Calculated properties

formula & space group & system & theory & remark & result & measured \\
\hline
Ta3Mn3Sb2 & Pmm2 & neutral Ta-on-Sb antisite (site 1 of 2), 32-atom cell & PBE & - & mean outward shift of the defect site's first shell of neighbours -0.054 Å; largest shift of a host atom 0.150 Å & - \\
Al$_{2}$Ga$_{3}$As$_{4}$Sb & No. 44 & (010) surface, film 6.2 angstroms in thickness & PET-OMAD-S (machine-learned potential) & - & surface energy 0.7 J/m² & - \\
MoWO$_{6}$ & No. 6 & ultrathin sheet, 1-layer-thick film & SCAN & doubtful: it includes the strain energy of another functional's geometry & energy of formation -2.1 eV per atom & - \\
NbSi$_{5}$C$_{6}$ & No. 156 & $\mathrm{B_{C}}$ (site 3 of 6), 16.7% B substitution & PBEsol & - & density of states within about 0.4 eV of the Fermi level 0.097 states/eV per atom & - \\
VBiSe$_{4}$ & No. 10 & ultrathin sheet, 1-layer-thick film & LDA & - & work function 5.6 eV & - \\
tetragonal MgH$_{2}$ & - & (001) surface, film 9.0 angstroms in thickness & PBEsol+D3(BJ) & - & theoretical smallest direct gap 3.969 eV & - \\
Mg$_{2}$SrAs$_{2}$ & No. 164 & $\mathrm{Sb_{Mg}}$, at a (0001) biaxial strain of -3% (ordered structure's axes), site fraction 1/12 & SCAN & doubtful: it includes the strain energy of another functional's geometry & substitution energy 3.2 eV & - \\
LaNiBN & P4/nmm & (001) surface, 7.5 Å film & RPBE & - & work function 2.0 eV & - \\
WTiC2 & R-3m & (11-20) surface, 6.1 Å film & PBE & - & density of states within about 0.2 eV of the Fermi level 0.435 states/eV per atom & - \\
TiZrBa$_{2}$O$_{6}$ & No. 225 & $\mathrm{Pb_{Ba}}$, site fraction 1/8 & PBEsol & doubtful: it includes the strain energy of another functional's geometry & substitution energy 4.3 eV & - \\
wurtzite InSb & - & (11$\bar{2}$0) surface, film 9.1 angstroms in thickness & LDA & - & electron affinity 4.0 eV & InSb (phase not stated): electron affinity 4.59 eV (77 K) \\
kyanite (Al2SiO5) & P-1 & Cd substituting for Al (site 3 of 4), 1 in 8 & PBEsol+D3 & doubtful: it includes the strain energy of another functional's geometry & substitution energy 7.7 eV & - \\
AlNi & No. 166 & $\mathrm{H_{i}}$ (q = 0), in-plane biaxial strain of +1.6%, (0001) orientation (pseudocubic {111}), 32-atom simulation cell & PBE & - & largest shift of a host atom 0.066 Å & - \\
Ti4Mo3WC4N4 & P3m1 & - & PBE & - & density 7.759 g/cm³; mean distance to the nearest neighbour 2.167 Å; lattice constant a 5.823 Å; lattice constant c 5.591 Å; mean distance from W to its 6 nearest neighbours 2.156 Å; mean distance from Mo to its 6 nearest neighbours 2.163 Å & - \\
K2Pb2PSb & P3m1 & (11-20) surface, 8.9 Å film & LDA & doubtful: it includes the strain energy of another functional's geometry & surface energy 0.5 J/m² & - \\
ZrTiP2Cl2 & Pm & atomically thin sheet, number of layers: 3 & r2SCAN+D3(BJ) & - & cleavage energy 0.4 J/m² & - \\